Computed values

1. diamond cubic Si in Fd-3m, Au on Si's site next to interstitial Li, charge -1, spin 1/2, about C1 symmetry, nucleus: Si with 4 Si at 2.33 to 2.36 Å, 5.92 Å from the atom with the most spin: HSE06 (remark: the isotropic part lacks core polarization) isotropic ²⁹Si hyperfine coupling a -21.2 MHz, axial ²⁹Si hyperfine coupling b (A∥ = a + 2b) -3.51 MHz
2. 4H-SiC in P63mc, No. 186, beryllium on the carbon site (Be_{C}), 4H polytype, charge -1, spin 1/2, on the quasi-cubic site of C, about Cs symmetry, nucleus: Si with 4 C at 1.89 to 1.91 Å, 3.15 Å from the atom with the most spin: DD-PBE0 on HSE06 geometries (remark: the isotropic part lacks core polarization) isotropic ²⁹Si hyperfine coupling a 4.54 MHz, axial ²⁹Si hyperfine coupling b (A∥ = a + 2b) -1.62 MHz